{"compound": "baddeleyite-type hafnium oxide", "system": "Sr–S defect pair (SrHf–SO), charge -1, spin 1/2, on the O site with 3 Hf at a mean 2.08 Å, about C1 symmetry, nucleus: Hf with 6 O at 2.02 to 2.21 Å and 1 S at 2.49 Å, 2.49 Å from the atom with the most spin", "method": "HSE06 hybrid DFT", "remark": "this charge is never the stable one; the isotropic part lacks core polarization", "¹⁷⁷Hf principal hyperfine coupling constant (smallest in magnitude) [MHz]": -10.9, "principal component of A(¹⁷⁷Hf) with the second-largest magnitude [MHz]": -12.0, "principal component of A(¹⁷⁷Hf) with the largest absolute value [MHz]": -13.5}
{"compound": "trigonal Cu2Al3", "space_group": "P-3m1", "system": "Cl at a vacancy of Cu near Cu on Al's site, substituting one 2d Al atom", "method": "LAK + defect scattering theory", "remark": "not checked against measurements", "direction-averaged residual resistivity per atomic percent in the dilute limit [μΩ cm per at.%]": 31.3}
{"compound": "(101)-oriented alpha-cristobalite SiO2 with 4.9 Q3 Si-OH surface sites per nm²", "system": "band of the bend of CH bonded to two C and Ru (mixed with the Si-O stretch of OH bonded to Ru and Si; the 5th highest in wavenumber of 5 such; 7 modes per cell) at the reacting site before the step O-Ru(C5H5)* + HCOOH → O-Ru(O2CH)* + CpH (earlier: RuCp2 binds at O-H and loses Cp as CpH), 1.6 nm² supercell", "method": "GGA-PBEsol", "remark": "such values missed their lab check in r2SCAN+rVV10", "harmonic vibrational frequency (intensity-weighted average) [cm-1]": 828}
{"compound": "fluorine substituting for oxygen in amorphous indium zinc oxide with In:Zn = 5:1", "method": "HISS", "remark": "a learned potential made the glass; not checked against measurements; a lower hop is often missed; one hop doesn't show how mobile it is; the sites that gave a value needn't be typical", "standard deviation over sites of the lowest single-hop barrier for F migration, charge +1 [eV]": 0.62}
{"compound": "aluminum nitride", "system": "vacancy–Si defect pair (VAl–SiAl), charge -1, spin 1/2, about C1 symmetry, nucleus: Al with 4 N at 1.87 to 1.90 Å, 1.87 Å from the atom with the most spin, the lower in isotropic coupling's size of 2 such", "method": "DD-PBE0 on HSE06 geometries", "remark": "the isotropic part lacks core polarization", "isotropic hyperfine parameter a for ²⁷Al [MHz]": -28.3, "b(²⁷Al) = (A∥ − A_iso)/2 [MHz]": 1.29}
{"compound": "(100)-cut slab of B1-GaN (Fm-3m) with 8 cationic layers and vacuum on both sides", "system": "2×2 in-plane cell, uptake of 3 H2O per face per 36 Å²", "method": "r²SCAN+rVV10", "remark": "not checked against measurements; it may have no barrier to the lower form; only metastable", "average bond distance in metal layer 1 counting inward from the surface (mean of top and bottom) [Å]": 2.049, "average bond distance in metal layer 2 counting inward from the surface (mean of top and bottom) [Å]": 2.092, "average bond distance in metal layer 3 counting inward from the surface (mean of top and bottom) [Å]": 2.107, "average bond distance in metal layer 4 counting inward from the surface (mean of top and bottom) [Å]": 2.107}
{"compound": "Sn on Zn's site with added H near the interface of amorphous Al2O3 on ZnO(11-20)", "system": "ZnO side of interface 1, d = 2.3 Å", "method": "HISS", "remark": "one site in one model; one charge is only metastable; the same calculation in HSE06 missed its lab check", "(+3/+2) charge transition level above the VBM of ZnO [eV]": 3.56}
{"compound": "*CH3CH(CH3)OH → *CH3CH(CH2)OH + *H on CH2CHCH2*-precovered Mo(110), 2.7 CH2CHCH2* nm⁻²", "system": "1.12 nm² surface supercell", "method": "r²SCAN+rVV10//rev-vdW-DF2", "remark": "the same calculation in rev-vdW-DF2 missed its lab check on clean surfaces' barriers", "barrier height from the adsorbed reactant to the transition state [eV]": 1.06, "change in transition-state energy from the clean surface, with both energies relative to the gas [eV]": 0.72}
{"compound": "a Si dangling bond (backed by two Si and one O) near the interface of Al2O3 on Si(001)", "system": "0.6 Å into the Si from interface 1, the upper (001) face of Si against Al2O3, total charge 0, reaction: Si-H + HCl → Si-Cl + H2", "method": "HSE06 hybrid DFT", "remark": "one path at one site in one model; not checked against measurements", "reaction energy for infinitely separated reactants and products [eV]": -0.02}
{"compound": "the gas-phase protolysis BBr3 + CH3CH2OH → BBr2OCH2CH3 + HBr", "method": "ωB97X-D3(BJ)", "ΔS of reaction at 1 bar and 298 K [J/(mol K)]": -12.2, "ZPE correction to ΔH_rxn [kJ/mol]": -7.0}
{"compound": "substitutional F at the O site in amorphous InGaZnO4 quenched at 3 K/ps", "method": "HISS", "remark": "a learned potential made the glass; not checked against measurements; a lower hop is often missed; one hop doesn't show how mobile it is", "standard deviation over sites of the lowest single-hop barrier for F migration, charge +1 [eV]": 0.77}
{"compound": "hydroxylated β-Ga2O3(010) with a terminal-OH coverage of 5.8 per nm² and a bridging-OH coverage of 5.8 per nm²", "system": "reaction O-H* + Ta(NMe2)5 → O-Ta(NMe2)4* + HNMe2 (first ligand exchange), surface cell area 1.37 nm²", "method": "r²SCAN+rVV10", "remark": "not checked against measurements; other bonds change too", "reaction energy after desorption of the gaseous product, relative to the separated reactants [eV]": -0.86, "energy of the adsorbed products relative to the separated reactants, before desorption [eV]": -1.39, "E_des (product) [eV]": 0.53}
{"compound": "Mg at the Σ19 (331)[1-10] symmetric tilt grain boundary in fcc Al", "system": "substituting for Al, 1.15 solute atoms per nm²", "method": "r²SCAN + Landauer transport", "remark": "this method missed its lab check on pure metals' clean boundaries; may not be converged", "excess specific resistance relative to the clean boundary [fΩ m²]": 0.022, "resistance–area product (RA) [fΩ m²]": 0.396, "R̄ [%]": 35.2, "Landauer conductance per unit cross-sectional area [×10¹⁵ S/m²]": 0.8897}
{"compound": "Al(C2H5)2F adsorbed on Al-terminated NiAl(100)", "method": "detailed balance with unit sticking on r²SCAN+rVV10//rev-vdW-DF2", "remark": "the same calculation in rev-vdW-DF2 missed its lab check on binding energies; some starts fell apart, so it may be short-lived", "log10(k_des/s⁻¹) at 200 °C": -6.8, "log10(k_des/s⁻¹) at 300 °C": -2.4, "log10(k_des/s⁻¹) at 400 °C": 0.6}
{"compound": "amorphous InGaZnO_x (In/Ga/Zn molar ratio 1/2/1)", "system": "metal atom (of those within 4 Å) whose 1s level changes most at an O vacancy (charge +2)", "method": "LAK on r²SCAN geometries", "remark": "such values missed their lab check; a learned potential made the glass; some sites include a lasting rearrangement of the glass", "site-averaged magnitude of the ⁶⁷Zn NMR quadrupolar coupling C_Q (12 such Zn sites) [MHz]": 43.8, "min abs(C_Q) of ⁶⁷Zn over 12 sites where the atom is Zn [MHz]": 22.5, "largest absolute ⁶⁷Zn quadrupole coupling constant C_Q among 12 sites occupied by Zn [MHz]": 61.5, "1σ scatter of absolute ⁶⁷Zn C_Q values over 12 sites occupied by Zn [MHz]": 12.6, "magnitude of the ⁶⁷Zn quadrupole coupling constant C_Q (e²qQ/h), mean of 6 sites bonded to 3 O [MHz]": 53.4, "magnitude of the ⁶⁷Zn quadrupole coupling constant C_Q (e²qQ/h), mean of 6 sites bonded to 4 O [MHz]": 34.2}
{"compound": "SiO2/Si(001) (model 3)", "system": "Si atom (bonded to 3 O at 1.61 to 1.65 Å and 1 Si at 2.53 Å; 1.3 Å from the defect's centre; 5.6 Å into the amorphous SiO2 from the other interface) at an O vacancy (charge 0; 5.6 Å into the amorphous SiO2 from the interface) in a stack", "method": "r²SCAN ΔSCF on HSE06 geometries", "remark": "atoms' shifts narrowly missed their lab check; one small model of the interface; the frozen core made Si's shifts 12% too large in test molecules", "EB(Si 2p, with defect) − EB(Si 2p, same atom without defect) [eV]": -0.68}
{"compound": "the gas-phase dissociative electron attachment e⁻ + AsCl2(OiPr) → AsCl(OiPr)⁻ + Cl", "method": "CCSD(T)//ωB97X-D3(BJ)", "remark": "not checked against measurements", "thermochemical threshold at 0 K [eV]": 2.00}
{"compound": "Si(100)-(2×1), with one NH2 and one H on each dimer, and every NH2 on the same side of the row", "system": "etch step (*Si)2(*SiH)Si(NH2) + HCl(g) → (*Si)2SiCl(NH2) + *SiH2 (HCl breaking the Si-Si dimer bond), 1.18 nm² cell", "method": "r²SCAN+rVV10", "remark": "not checked against measurements; a proton is already shared or passed in the adsorbed state", "E_ads of the reactant (negative if bound) [eV]": -0.94}
{"compound": "clean (11-20) surface of the 4H polytype of SiC", "system": "intact adsorbed MeOH, areal coverage of 0.93 per square nanometer", "method": "r²SCAN on r²SCAN+rVV10 geometries", "remark": "at best metastable, as a reacted form is lower", "adsorption-induced vacuum level shift ΔE_vac (relative to the surface without adsorbate) [eV]": -0.78}
{"compound": "1T-hafnium disulfide", "system": "interstitial Ru (Ru_i)", "method": "DD-RSH-CAM", "minimum Ru–S interatomic distance in charge state +2 [Å]": 2.45, "minimum Ru–S interatomic distance in charge state 0 [Å]": 2.33, "minimum Ru–S interatomic distance in charge state -1 [Å]": 2.31}
{"compound": "MgZnO2 (Pmc21) with W on 6.25% of the Zn sites (1.3×10²¹ cm⁻³)", "system": "ordered alloy, periodic array of neutral dopants, at the undoped r2SCAN lattice, site symmetry 1, no spin-orbit coupling", "method": "TASK on r²SCAN geometries", "remark": "not checked against measurements; another form is close in energy, and other methods may prefer it", "mean energy of the lowest minority-spin W d level in the conduction band above the valence band edge [eV]": 5.06, "minimum energy of the lowest spin-minority W d level in the CB, measured from the valence band maximum [eV]": 4.60, "upper edge of the lowest minority-spin W d band in the conduction band, above the VBM [eV]": 5.52, "fractional occupation of the lowest minority-spin W d level in the CB [%]": 0.0, "share on W of the lowest minority-spin W d level in the conduction band [%]": 67}
{"compound": "Br-doped Cu Σ5 (310)[001] symmetric tilt grain boundary (fcc)", "system": "solute on the most highly compressed Cu site, 0.81 nm² of boundary per solute atom", "method": "r2SCAN meta-GGA", "remark": "this method missed its lab check", "segregation energy relative to a substitutional site in bulk Cu (negative = favorable segregation) [eV]": -0.94}
{"compound": "Ni_Cu at the Al-terminated θ-CuAl2(001)/Ta-terminated WC-type TaN(0001) coincidence interface", "system": "solute coverage 1 atom per 1.08 nm², 3:15 coincidence cell, 15° rotation, TaN strained 0.1% and -3.7%", "method": "r2SCAN meta-GGA", "remark": "this method missed its lab check; an idealized interface, with no sites tried inside the TaN; the host has moments that may be an artifact; the conductor would break within itself first; the fracture surfaces are metastable", "Rice-Wang change in work of separation per solute atom, solute on the CuAl2 fracture surface (negative if embrittling) [eV]": 0.14, "change in interfacial work of separation ΔW_sep per area, solute on the CuAl2 side after fracture [J/m^2]": 0.02}
{"compound": "non-crystalline GeSe2", "system": "one CO molecule, in the limiting constriction of one cell, whose centre lies 2.44 Å from the nearest atom of the undistorted network, shortest contact 2.87 Å for O···Se", "method": "PBE0-D3(BJ) on r²SCAN+rVV10 geometries", "remark": "not checked against measurements; a learned potential made the glass; what the saddle joins is unconfirmed; the top is approximate, as no saddle converged", "bottleneck energy of the easiest permeation path through the glass, relative to the permeant in vacuum [eV]": 0.32, "diffusion barrier (highest point on the lowest-barrier path through the glass, relative to the lowest-energy site) [eV]": 0.61}
{"compound": "aqueous [NbO(C3H2O4)(C3H3O4)(H2O)2]", "system": "pentagonal bipyramidal, singlet, ligand bound by 4 carboxyl O, protonated at carboxyl O; ligand, in any protonation state: malonate", "method": "B3LYP-D4/C-PCM with 12 explicit outer waters", "average Nb–O(carboxyl) bond length [Å]": 2.137, "mean Nb–oxo bond distance [Å]": 1.734, "⟨r(Nb–OH2)⟩ [Å]": 2.210, "count of donated hydrogen bonds to outer-sphere water": 4, "number of H-bonds accepted by the solute from the outer waters": 6}
{"compound": "amorphous InGaZnO_x (In/Ga/Zn molar ratio 1/3/6)", "system": "Zn atom (bonded to 4 O at 1.95 to 2.06 Å), undefected host, quenched structure no. 8", "method": "r²SCAN with semicore states", "remark": "such values missed their lab check; a learned potential made the glass", "C_Q(⁶⁷Zn) [MHz]": 9.5}
{"compound": "amorphous In-Zn oxide (In:Zn = 1:2)", "system": "In atom (bonded to 5 O; to 6 O without the defect; 2.57 Å from the defect) at an O vacancy (charge +2; the missing O was bonded to 1 In and 3 Zn; nearest metals Zn at 2.1 Å, Zn at 2.3 Å, In at 2.6 Å, Zn at 2.9 Å and Zn at 2.9 Å)", "method": "HSE06 on r²SCAN geometries", "remark": "such values missed their lab check, which had only other elements; a learned potential made the glass", "C_Q(¹¹⁵In) [MHz]": -179}
{"compound": "the gas-phase dissociative ionization e⁻ + NbCl4(OtBu) → NbCl3(OtBu) + Cl⁺ + 2 e⁻", "method": "PBE0-D3(BJ)//ωB97X-D3(BJ)", "remark": "not checked against measurements", "thermochemical threshold at 0 K [eV]": 16.18}
{"compound": "gas-phase reaction RhClI2 + HI → RhI3 + HCl", "method": "ωB97M-V//ωB97X-D3(BJ)", "remark": "this method missed its lab check on transition metals' reaction enthalpies; a ground state's spin is unsure", "ΔH_rxn at 298 K [kJ/mol]": -48.9, "Gibbs free energy of the products relative to the reactants at 100 °C and 1 bar [kJ/mol]": -42.6, "Gibbs free energy of the products relative to the reactants at 200 °C and 1 bar [kJ/mol]": -40.8, "Gibbs free energy of the products relative to the reactants at 300 °C and 1 bar [kJ/mol]": -39.0, "Gibbs free energy of the products relative to the reactants at 400 °C and 1 bar [kJ/mol]": -37.1}
{"compound": "a 6-atom Sb cluster on bare Ge(100), with buckled dimers (p(2×2))", "system": "lowest form found, unreacted with the surface", "method": "HSE06+D3(BJ)//r²SCAN+rVV10", "remark": "the same calculation in r2SCAN+rVV10 missed its lab check; may include a change of the surface itself; the intact adatom is only metastable", "cluster binding energy per atom vs. separated adatoms on the surface (positive = bound) [eV]": 0.68}
{"compound": "SiGe (F-43m) with Zn replacing 3.12% of the Si atoms (7.3×10²⁰ cm⁻³)", "system": "periodically doped ordered alloy, neutral impurities, r2SCAN cell parameters from before doping, excluding SOC", "method": "HSE06 on r²SCAN geometries", "remark": "not checked against measurements; the band is ill-defined at some k-points; the mass is rough, as the band is strongly mixed", "band velocity at the Fermi surface normalized to the undoped band's (corrected for the dopant array's band folding)": 0.97}
{"compound": "orthorhombic scandium monosilicide", "space_group": "Cmcm", "system": "vacancy–C defect pair (V_Sc–C_i), in a hole beside the vacant site", "method": "GGA-PBEsol", "remark": "not checked against measurements; probably only metastable against splitting into two defects", "formation energy relative to that of another arrangement of the same pair [eV]": -0.10, "relative formation energy of C (most stable site = 0) under extreme Sc-rich conditions, at which a native defect forms at no energy cost [eV]": 6.12, "relative formation energy of C (most stable site = 0) under extreme Si-rich conditions, at which a native defect forms at no energy cost [eV]": 1.34, "E_f − E_f,min for C sites at mid-range chemical potentials [eV]": 3.04}